Q: What does PET-MAD-S 1.6 (machine-learned potential) give for CuIr₃ [#221]?
A: The K0 is 266 GPa.